[dielectric-dependent range-separated hybrid r2SCAN] N on Se's site beside N on Se's site in the same plane in free-standing monolayer 2H-WSe2 (remark: such values missed their lab check): (−/0) level relative to the valence band maximum = 1.25 eV, (−/0) level's depth below the conduction band minimum = 1.33 eV, Fermi-level position of the 0/-1 charge-state transition, with the vacuum level as zero = -4.52 eV, (2−/−) level relative to the valence band maximum = 2.18 eV, (2−/−) level's depth below the conduction band minimum = 0.39 eV, Fermi-level position of the -1/-2 charge-state transition, with the vacuum level as zero = -3.58 eV
[DFT-r2SCAN] cubic zinc-blende GaN with 20.8% of the cations substituted by Sc, stress-free, one quasi-random Ga38Sc10N48 cell (remark: not checked against measurements): energy above the wurtzite phase = 43.2 meV per formula unit
[PBE0-D3(BJ)/SMD//B3LYP-D4] aqueous-phase reaction in which peroxyacetic acid oxidizes the Ge-Ge bond of the germanium model cluster GeH(GeH3)2-GeH3, 3 further explicit waters, etchant at 1 mol/L, one-step oxidation (remark: this method missed its lab check): G(reactant complex) − G(separated reactants) at 25 °C = 22.0 kJ/mol, Gibbs energy of the transition state relative to the separated reactants (2 Ge-O bonds form, Ge-Ge breaks and O-O breaks, 25 °C) = 127.8 kJ/mol, G_rel of the product complex (25 °C, reference: infinitely separated reactants) = -310.2 kJ/mol
[rev-vdW-DF2//r2SCAN+rVV10] strained Si(001)-2x1:Cl (−3.0% in-plane, negative for compression), reaction SiH4(g) + Cl* → H* + SiH3Cl(g) (exchange with a surface group; the two bonds swap partners) at a surface Si atom, 2.22 nm² cell (remark: not checked against measurements): activation energy with respect to the adsorbed reactant = 1.59 eV, ΔE‡ measured from the infinitely separated reactants = 1.47 eV, reverse activation energy from the adsorbed products = 1.17 eV
[r2SCAN+rVV10] clean (0001) surface of ruthenium, tricarbonyl(trimethylenemethane)ruthenium adsorbed on a full inhibitor layer of thiophene (bound by thiophene → C4H4S*; 2.5 per nm²), 1.57 nm² cell: shortest H–Ru distance between the molecule and the surface (H in the molecule, Ru in the surface) = 2.73 Å, precursor Ru height relative to the top of the undisturbed layer (highest heavy atom) = 2.8 Å, net QTAIM (Bader) charge of the adsorbed species = -0.05 e
[DFT-r2SCAN] added Li atom in a-Si4O5N2, charge 0, mean over cells (remark: not checked against measurements; a learned potential made the glass; charge or spin leaves the guest in some cells): activation barrier for moving 10 Å from the ground-state site = 1.25 eV
[ωB97M-V//ωB97X-D3(BJ)] gas-phase dissociation CF2ClCF2Cl⁺ (much stretched) → CF2ClCF2 + Cl⁺, parent molecule: 1,2-dichlorotetrafluoroethane (remark: not checked against measurements; DFT may falsely share the charge between the ion's pieces): dissociation energy (T = 0 K) = 5.17 eV
[PBEsol ΔSCF on r2SCAN+rVV10 geometries] (101) surface of α-cristobalite SiO2 with a single-silanol density of 4.9 nm⁻², C atom (in C10H25HfN2O; bonded to 3 H and N; C-N 1.44 Å) of the adsorbed product of the step O-Hf(NEtMe)3* + tBuOH → O-Hf(NEtMe)2(OtBu)* + HNEtMe (earlier: Hf(NEtMe)4 binds at O-H and loses NEtMe as HNEtMe), coverage 0.61 per nm² (remark: not checked against measurements; the product may have lower forms): C 1s core-electron binding energy (CEBE) relative to that of C with 3 H and one N as bonded neighbors in the free TEMAH molecule = -0.13 eV
[r2SCAN+rVV10] non-crystalline HfO2 with 6.7 surface OH groups per square nanometer, reaction HfCl4 → HfCl3* + Cl* at a full inhibitor layer of butylamine (bound by BuNH2 + OH* → C4H10N* + H2O; 4.2 per nm²), less one molecule per cell,, 1.19 nm² cell (remark: not checked against measurements; an unconfirmed saddle; one patch of a glass that a learned potential made): transition-state level, with the zero of energy at the separated reactants = -1.84 eV, energy barrier with respect to the adsorbed state = 0.18 eV, ΔE‡ shift of the TS level by the inhibitor (inhibited − uninhibited, best site on each) = 0.43 eV
[DFT-r2SCAN] intermetallic CuAl2 in I4/mcm, platinum substituting for aluminum (remark: not checked against measurements): E_sol(Pt), μ_Pt = E_bulk(Pt), μ_Al = E_bulk(Al) = -0.90 eV
[r2SCAN on r2SCAN+rVV10 geometries] silicon-rich hydrogenated amorphous silicon nitride (SiN:H) with 13% H (modelled as Si52N56H16), reaction Si-N + HF → Si-F + H-N of one molecule with one Si-N bond, at one 1.78 Å bond picked for a low transition state, with the attacked Si bonded to 3 N and 1 Si, and the leaving N to 3 Si at angles of 103° and 113° to the bond (remark: not checked against measurements; the glass is a bond-switching model): reactant complex energy with respect to the isolated molecule and the empty glass = -0.39 eV
[HSE06-D3(BJ)//r2SCAN+rVV10 with a CCSD(T) cluster correction] amorphous Si3N4 with 4.3 NH2 and 4.3 NH per nm², etch step (*N)2SiF2 + HF(g) + H2O(g) → (*N)SiF3 + *NH + H2O(g) (HF breaking the Si-N back bond, with H2O as the proton's relay; once the site has reacted with 1 HF), at the Si that starts bonded to F at 1.59, F at 1.61, N at 1.73 and N at 1.75 Å, whose 1.73 Å bond breaks, 1.16 nm² cell (remark: not checked against measurements; a better way to the gas may need less; its edge-sharing tetrahedra may be unusually reactive; one patch of a glass that a learned potential made; one site of one small amorphous model; the surface is metastable, as it has a lower form): desorption energy E_des of the volatile product = 0.50 eV
[DFT-HSE06] 2H-MoS2 in P63/mmc, vanadium (V, which isn't a vacancy) on Mo's site (remark: this method missed its lab check): highest thermodynamically stable charge state = 0.00 e, lowest stable net charge = -1 e
[transition-state theory on r2SCAN+rVV10] clean (110) surface of tungsten, reaction HfCp2Cl2 → Hf(C5H5)2Cl* + Cl* (HfCp2Cl2 = dichlorobis(cyclopentadienyl)hafnium) at a full inhibitor layer of butanethiol (bound by BuSH → C4H9* + S* + ½ H2; 2.7 per nm²), less one molecule per cell,, 1.48 nm² cell, gas at 10 Pa (remark: not checked against measurements; other bonds change too; the inhibitors move aside, over an unknown barrier; the product can fall back, so it assumes a further step that takes 1 s; with estimated vibrations): log10(net TOF / s⁻¹) at 150 °C, without competing reactions = -0.6, log10(net TOF / s⁻¹) at 250 °C, without competing reactions = -3.4, log10(net TOF / s⁻¹) at 350 °C, without competing reactions = -5.2
[LDA on r2SCAN+rVV10 geometries] unsupported ultrathin film of alpha-phase Ga2O3 (corundum, R-3c) consisting of 8 cation layers parallel to (01-12), indexed on a 5.0 × 5.0 × 13.4 Å cell, with 3 H2O taken up on each face per 27 Å² cell (remark: not checked against measurements): energy relative to the bulk β (C2/m) phase and free H2O at 0 K = -263.9 meV per cation, energy of the crystal that it was cut from relative to the bulk β (C2/m) phase = -6.1 meV per cation
[r2SCAN+rVV10 on rescaled r2SCAN geometries] titanium nitride TiN in Fm-3m, chlorine interstitial defect, Cl takes a site of N and pushes that atom out, under 1 bar of Cl2, if no compound forms (remark: not checked against measurements; the small cell strains the interstitial, raising its energy): log10 of the equilibrium concentration of dissolved Cl in atoms per host atom at 100 °C = -118.0, log10 of the equilibrium concentration of dissolved Cl in atoms per host atom at 400 °C = -67.2, log10 of the equilibrium concentration of dissolved Cl in atoms per host atom at 800 °C = -43.6
[ωB97M-V//PBE0-D3(BJ)] gas-phase reaction AlH3 + NH3 → AlH2(NH2) + H2 (remark: not checked against measurements): reaction enthalpy change, ΔH_rxn (298 K) = -89.6 kJ/mol, ΔG_r at 298 K and 1 bar = -84 kJ/mol, ΔG_r at 500 K and 1 bar = -82 kJ/mol, ΔG_r at 700 K and 1 bar = -80 kJ/mol
[PBE0-D3(BJ)] gas-phase reaction Hf(OMe)3(OiPr) → HfH(OMe)3 + Me2CO: absolute wavenumber of the transition state's imaginary normal mode = 93 cm-1, r‡(C···H), breaking = 2.203 Å, r‡(Hf···O), breaking = 2.317 Å, d(Hf-H) of the forming bond in the transition state = 1.909 Å
[r2SCAN+rVV10] monoclinic (P21/c) Hf0.5Zr0.5O2 with Sc on 6.25% of the cation sites, compensating vacancies on 1.56% of the O sites and uncompensated vacancies on 3.12% of the O sites, stress-free, one quasi-random Hf15Zr15Sc2O61 cell: monoclinic β angle = 99.1 °, average volume per cation = 34.49 Å^3
[rev-vdW-DF2] adatom of F on the S face of free-standing Janus 2H-MoSSe monolayer (remark: not checked against measurements): ΔH_f(q = 0) vs F2 gas = -0.62 eV
[B2GP-PLYP-D3(BJ)//ωB97X-D3(BJ)] gas-phase EI fragmentation MoH2F3 + e⁻ → [MoHF3]⁺ + H + 2e⁻ (remark: not checked against measurements): thermodynamic energy threshold E_thr at 0 K = 11.16 eV
[ωB97M-V//ωB97X-D3(BJ)] the gas-phase dissociation Mo(iPr)Cl5⁻ → MoCl5⁻ + iPr (remark: not checked against measurements): dissociation energy (T = 0 K) = 0.30 eV
[r2SCAN+rVV10] hydrogenated amorphous silicon carbide (SiC:H) with 42% H (modelled as Si40C44H60), one He atom, at one cell's bottleneck, in a ring of 9 Si and 9 C atoms, centred 1.66 Å from the nearest atom of the undisturbed glass, closest contact He to H 1.94 Å, at the transition state (remark: the glass is a bond-switching model): q_Bader(He) = -0.04 e, Δr_max of the host atoms = 0.40 Å, energy cost of deforming the glass = 0.12 eV
[r2SCAN+rVV10] hydrogenated amorphous silicon carbonitride (SiCN:H) with 39% H (modelled as Si36N22C28H54), reaction Si-H + HF → Si-F + H2 of one molecule with one Si-H bond, at one 1.5 Å bond picked for a low transition state, with the attacked Si bonded to 1 H, 2 N and 1 C, and the leaving H to 1 Si, with the molecule beside it, before it reacts (remark: the glass is a bond-switching model): QTAIM charge of the attacked Si center = 2.94 e, leaving H Bader charge = -0.69 e, Bader charge of the molecule-derived F = -0.78 e, Bader charge of the transferred hydrogen = 0.69 e